{"compound": "CdMoO6Se", "system": "freestanding sheet, +3% biaxial strain in its plane", "method": "HSE06@PBE", "ionization potential (IP) [eV]": 9.63}
{"compound": "WMoSe4", "system": "sheet", "method": "PBE+U", "ionization potential (IP) [eV]": 5.27}
{"compound": "HgGeS2", "system": "sheet, on the lattice of HgGeSe2", "method": "r²SCAN+rVV10", "remark": "doubtful", "ionization potential (IP) [eV]": 6.12}
{"compound": "Bi2SeTe2", "system": "freestanding sheet", "method": "PBE+D4", "ionization potential (IP) [eV]": 5.38}
{"compound": "Cl2InTe2Y", "system": "freestanding sheet, +2.4% biaxial strain in its plane", "method": "PBEsol", "remark": "doubtful", "ionization potential (IP) [eV]": 5.90}
{"compound": "Ge4S5Se3", "system": "freestanding sheet, on the lattice of Sn4S5Se3", "method": "HSE06", "remark": "doubtful", "ionization potential (IP) [eV]": 6.81}
{"compound": "BiTeI", "system": "sheet, -0.75% biaxial strain in its plane", "method": "r2SCAN", "remark": "doubtful", "ionization potential (IP) [eV]": 5.78}
{"compound": "Bi4GeSnTe8", "system": "freestanding sheet, +3.6% biaxial strain in its plane", "method": "r2SCAN", "ionization potential (IP) [eV]": 5.38}
{"compound": "SnS2", "system": "sheet", "method": "LDA", "ionization potential (IP) [eV]": 6.88}
{"compound": "BiSb5Te9", "system": "freestanding sheet, +2% uniaxial strain along a shortest lattice vector", "method": "PBE", "ionization potential (IP) [eV]": 5.11}
{"compound": "BSb", "system": "freestanding sheet", "method": "HSE06@PBE", "ionization potential (IP) [eV]": 4.58}
{"compound": "Ge2SiP3", "system": "sheet", "method": "HSE06@PBE", "ionization potential (IP) [eV]": 6.07}
{"compound": "GeBiSbTe4", "system": "sheet", "method": "LDA", "remark": "doubtful", "ionization potential (IP) [eV]": 5.44}
{"compound": "Bi4SeTe5", "system": "sheet, +2.4% uniaxial strain in its plane, at right angles to a shortest lattice vector", "method": "PBEsol", "ionization potential (IP) [eV]": 5.39}
{"compound": "BiSbTe3", "system": "sheet", "method": "HSE06", "ionization potential (IP) [eV]": 5.52}
{"compound": "MoS4W", "system": "freestanding sheet", "method": "r2SCAN", "ionization potential (IP) [eV]": 6.00}